yttrium scandium nitride (YSc2N) (R-3m, No. 166) by DFT-PBEsol → volume 19.0 Å³ per atom